Simulation summary

SnSrBaS<sub>4</sub> [Ama2]
functional: PBEsol
E<sub>f</sub>: -1.47 eV per atom

CdTl4P4S [R3m]
functional: r2SCAN
E<sub>f</sub>: -0.03 eV per atom

Ga<sub>2</sub>In<sub>2</sub>S<sub>3</sub>Te [Cm]
functional: r2SCAN+D3(BJ)
E<sub>f</sub>: -0.66 eV per atom

Mo<sub>2</sub>TiTa [C2/m]
functional: r2SCAN+D3(BJ)-ATM+SOC
E<sub>f</sub>: -0.07 eV per atom

Mg2SeTe [R-3m]
functional: SOGGA11
E<sub>f</sub>: -1.19 eV per atom

Nb8MoW [P-1]
functional: HSE06
E<sub>f</sub>: -0.04 eV per atom

TiV2 [Fd-3m]
functional: HSE06
E<sub>f</sub>: 0.13 eV per atom

Rb2MgICl3 [Immm]
functional: r2SCAN+D3(BJ)-ATM
E<sub>f</sub>: -2.07 eV per atom

orthorhombic Cd₄SSeTe₂ [Amm2]
functional: SCAN
remark: doubtful: it includes the strain energy of another functional's geometry
E<sub>f</sub>: -0.58 eV per atom

Al<sub>2</sub>MgSe<sub>4</sub> [P-42m]
functional: r2SCAN+D4
E<sub>f</sub>: -1.15 eV per atom

RuNi2Al3 [P4/mmm]
functional: r2SCAN
E<sub>f</sub>: -0.71 eV per atom

SnPb<sub>4</sub>Te<sub>5</sub> [Immm]
functional: rVV10
remark: doubtful: it includes the strain energy of another functional's geometry
E<sub>f</sub>: -0.39 eV per atom

SrCuGe2 [R-3m]
functional: r2SCAN
E<sub>f</sub>: -0.36 eV per atom

LaMg<sub>2</sub>As<sub>2</sub> [P-3m1]
functional: HSE06
E<sub>f</sub>: -1.10 eV per atom

BaNb<sub>2</sub>O<sub>6</sub> (barium metaniobate) [C2/m]
functional: LDA
E<sub>f</sub>: -3.08 eV per atom

Rb2KI3 [P-3m1]
functional: HSE06
E<sub>f</sub>: -1.69 eV per atom

ScY<sub>2</sub>Mg<sub>3</sub> [P4/mmm]
functional: r2SCAN
E<sub>f</sub>: -0.10 eV per atom

NbPtGa [F-43m]
functional: LDA
E<sub>f</sub>: -0.62 eV per atom

Ta<sub>2</sub>LuLaO<sub>8</sub> [C2]
functional: WC
remark: doubtful: it includes the strain energy of another functional's geometry
E<sub>f</sub>: -3.34 eV per atom

InScTeS<sub>5</sub> [P1]
functional: LDA
remark: doubtful: it includes the strain energy of another functional's geometry
E<sub>f</sub>: -0.72 eV per atom

Ni<sub>2</sub>TaSi<sub>2</sub> [I4/mmm]
functional: HSE06
E<sub>f</sub>: -0.58 eV per atom

HgCd<sub>4</sub>S<sub>3</sub>Te<sub>2</sub> [R3m]
functional: optB86b-vdW
remark: doubtful: it includes the strain energy of another functional's geometry
E<sub>f</sub>: -0.43 eV per atom

SnSi9 [Imm2]
functional: HSE06
E<sub>f</sub>: 0.05 eV per atom

Cd3Hg3Se2Te4 [C222]
functional: r2SCAN+D3(BJ)-ATM
E<sub>f</sub>: -0.39 eV per atom

AlInAsSb [R3m]
functional: r2SCAN+SOC
remark: doubtful: it includes the strain energy of another functional's geometry
E<sub>f</sub>: -0.31 eV per atom

Ag3Si [C2/m]
functional: LDA
remark: doubtful: it includes the strain energy of another functional's geometry
E<sub>f</sub>: 0.14 eV per atom

Al<sub>5</sub>InN<sub>6</sub> [P31m]
functional: HSE06
remark: doubtful: it includes the strain energy of another functional's geometry
E<sub>f</sub>: -1.27 eV per atom

AlIn<sub>2</sub>Hf [I-4m2]
functional: optB88-vdW
E<sub>f</sub>: -0.11 eV per atom

Mg<sub>4</sub>Hg<sub>2</sub>SeTe<sub>5</sub> [P3m1]
functional: PBEsol+D3(BJ)
remark: doubtful: it includes the strain energy of another functional's geometry
E<sub>f</sub>: -0.53 eV per atom

Ga<sub>3</sub>RhIr<sub>2</sub>Mg<sub>3</sub> [P-62m]
functional: HSE06
E<sub>f</sub>: -0.58 eV per atom

Al<sub>4</sub>PN<sub>3</sub> [Pm-3m]
functional: PBEsol
E<sub>f</sub>: -0.57 eV per atom

ZnIr<sub>2</sub>Si [P4/mmm]
functional: SevenNet-0 (machine-learned potential)
E<sub>f</sub>: -0.51 eV per atom